Calculations on Sn2Cs3I2Br5 in I4/mmm with r2SCAN+rVV10 yield an E_f of -1.4 eV atom⁻¹.
Calculations on the 99Ru Mössbauer spectrum of Y-Ru-Sn compound YRuSn2 in Cmcm with r2SCAN yield an isomeric shift of ruthenium referred to Ru metal of -0.49 mm/s, a Ru quadrupole coupling constant of 0.46 mm/s, an electric field gradient V_zz at Ru of 5.88 ×10²¹ V/m² and a Ru quadrupolar asymmetry parameter η_Q of 0.22.
With r2SCAN+rVV10, we obtain for the cesium cerium neptunium sulfide Cs3CeNp3S8 in R-3m a minimum neptunium–sulfur bond distance d_min of 2.79 Å, a minimum cerium–sulfur bond distance d_min of 2.81 Å and a minimum cesium–sulfur bond distance d_min of 3.51 Å.
With r2SCAN, we obtain for the Y-Ni-Sn compound Y2NiSn6 in Cmmm a wavelength at the reflectance minimum of 480 nm and a reflectivity at the dip of 53 %.
With HSE06, we obtain for the silver copper uranium chloride Ag2CuUCl8 in P2/m a calculated band gap E_g of 1.1 eV.
Calculations on Hf2RhCu in P4/mmm with r2SCAN yield an unscreened plasma frequency of 4.99 eV, a v_F,rms of 4.59 ×10⁵ m/s, a ρλ of 9.77 ×10⁻¹⁶ Ω m², a minimum plasma frequency of 4.53 eV, a highest plasma frequency ω_p in any direction of 5.79 eV and a product of bulk resistivity and mean free path (ρ_0λ) along the optimal axis of 7.38 ×10⁻¹⁶ Ω m².
With r2SCAN, we obtain for the lanthanum rhodium copper germanide La2RhCu3Ge4 in P-4m2 a number of electrons in occupied 3d states per Cu atom of 9.7, a DOS-weighted average of E − E_F over occupied Cu 3d states of -3.52 eV, a number of electrons in occupied 4s states per Ge atom of 1.4, a DOS-weighted average of E − E_F over occupied Ge 4s states of -8.74 eV, a number of electrons in occupied 4p states per Ge atom of 3.0 and a DOS-weighted average of E − E_F over occupied Ge 4p states of -3.12 eV.
Calculations on the titanium vanadium oxide Ti3V2O9 in C2/c with r2SCAN+U yield a Pugh's ductility index (B/G) of 2.19, a longitudinal wave velocity of 8.90 km s⁻¹, a transverse speed of sound of 4.74 km s⁻¹, a mean acoustic wave velocity of 5.29 km s⁻¹, a Debye temp. of 723 K and a minimum lattice thermal conductivity of 2.1 W m⁻¹ K⁻¹.
Calculations on ScK2Si4O10F in I4/m with HSE06 yield a calculated band gap E_g of 6.6 eV.
With r2SCAN+rVV10, we obtain for the sodium zinc aluminum telluride NaZn2AlTe4 in I-42m an effective mass of electrons of 0.17 m_0.
With r2SCAN, we obtain for the Y-Zr-Ir compound Y3ZrIr4 in P4/mmm an ε_1 at 633 nm of -6.6 and an imaginary permittivity ε″ at 633 nm of 13.
Calculations on the Mg-Ga compound Mg23Ga6 in Fm-3m with r2SCAN yield an orbital-resolved DOS at E_F for Ga 4s (eV⁻¹ per Ga atom) of 0.054 and an orbital-resolved DOS at E_F for Ga 4p (eV⁻¹ per Ga atom) of 0.48.